Simulation summary

With r²SCAN, we obtain for RaBa<sub>4</sub>CaIn<sub>4</sub>NOF<sub>25</sub> (Pm) a V/N of 14.2 Å3/atom.

With GGA-PBEsol, we obtain for a (001) slab of Fe<sub>2</sub>AsP (P2<sub>1</sub>/m) a work function Φ of 4.98 eV.

Calculations on triiron tetraoxide (Fe<sub>3</sub>O<sub>4</sub>) (Cc) with r²SCAN+U yield an E<sub>f</sub> of -1.60 eV/atom. In experiments on Fe3O4 (Fd-3m), the formation enthalpy is -1118.4 kJ/mol.

With r²SCAN, we obtain for caesium tellurite (Cs<sub>2</sub>TeO<sub>3</sub>) (P-3m1) a V/N of 26.8 Å3/atom.

Calculations on Pt2TiO6 (Cmmm) with HSE yield a magnetic moment of 0.00 μB per atom.

Calculations on CaMoO<sub>3</sub> (Pnma) with r²SCAN+U yield a shear elastic modulus of 83 GPa and an elastic modulus of 216 GPa.

With r²SCAN, we obtain for Ti<sub>2</sub>Co<sub>2</sub>NiCuInGa (Pmm2) a maximum magnetic moment on an individual atom of 1.46 μB, a volume magnetization μ<sub>0M</sub> of 0.30 T, a magnitude of the spin polarization at the Fermi level of 16 % and an energy of the lowest non-ferromagnetic order relative to the ferromagnetic state of 10 meV per magnetic atom.

Calculations on elemental gallium (Ga) (Fm-3m) with r²SCAN yield a volumetric mass density of 6.49 g cm⁻³, a cohesive energy per atom of 2.70 eV/atom and a D(E<sub>F</sub>) of 0.40 per eV per atom. Experiment gives Ga (Cmce) a cohesive energy of 277 kJ/mol (enthalpy of atomization). Experiment gives Ga (alpha (A11), Cmce) a density of 5.91 g/cm³.

With r²SCAN+rVV10, we obtain for a Bi2FeMoO7(110) slab (#9) a specific surface energy of 0.77 J/m².

With r²SCAN, we obtain for Zn3MnVN4 (P1) an E<sub>f</sub> of -0.40 eV/atom.

Calculations on Mg<sub>3</sub>CoAl<sub>2</sub>O<sub>8</sub> (C2/m) with r²SCAN+U yield a shear elastic modulus of 90 GPa and an elastic modulus of 231 GPa.

Calculations on Fe<sub>2</sub>TiSi (Cmcm) with r²SCAN yield an E<sub>f</sub> of -0.42 eV/atom.

Calculations on a (01-15) slab of ScAlCO (R-3m) with r²SCAN yield a specific surface energy of 1.69 J/m².

With PBEsol+DMFT at 600 K with a fixed double counting, paramagnetic, we obtain for Pd<sub>14</sub>InTe (P4/mmm) a PM-state E<sub>gap</sub> (DMFT) of 0.0 eV, a m*/m<sub>DFT</sub> from DMFT of 1.10, a DMFT electronic specific heat coefficient per formula unit of 29.6 mJ/(mol K²), a maximum instantaneous local moment along a single axis (DMFT) of 0.74 μB and a largest screened local moment along one axis from paramagnetic DMFT of 0.10 μB.

With r²SCAN, we obtain for Cu<sub>3</sub>O<sub>4</sub> (Fm-3m) a volumetric mass density of 4.83 g cm⁻³, a formation energy with respect to competing phases of 179 meV per atom, a cohesive energy per atom of 3.78 eV/atom and a D(E<sub>F</sub>) of 0.30 per eV per atom.

Calculations on Sr<sub>3</sub>C<sub>4</sub>Te (Immm) with r²SCAN yield a magnetic moment of 0.00 μB per atom.

Calculations on ScNi<sub>2</sub>Al<sub>2</sub>Si (Pmmn) with r²SCAN yield an E<sub>f</sub> of -0.70 eV/atom.

With r²SCAN, we obtain for Ca3LaFe4Sn12 (Pm-3n) a V/N of 23.0 Å3/atom.

Calculations on WGe2 (I4/mmm) with r²SCAN yield an E<sub>f</sub> of 0.13 eV/atom.

With r²SCAN, we obtain for V3Co2NiSi3 (Amm2) an E<sub>f</sub> of -0.54 eV/atom.

Calculations on AuRhGe<sub>2</sub>S<sub>6</sub> (Pm) with r²SCAN+rVV10 yield a V/N of 20.8 Å3/atom.

With r²SCAN+U, we obtain for CaSmNiFeO<sub>6</sub> (P-1) a volumetric mass density of 6.13 g cm⁻³, a formation energy with respect to competing phases of 5 meV per atom and a D(E<sub>F</sub>) of 0.12 per eV per atom.

With r²SCAN, we obtain for YMgCu<sub>4</sub> (F-43m) an E<sub>f</sub> of -0.22 eV/atom.

With r²SCAN+rVV10, we obtain for ZrMoO<sub>5</sub> (P-1) a volumetric mass density of 5.25 g cm⁻³, a formation energy with respect to competing phases of 50 meV per atom and a cohesive energy per atom of 6.53 eV/atom.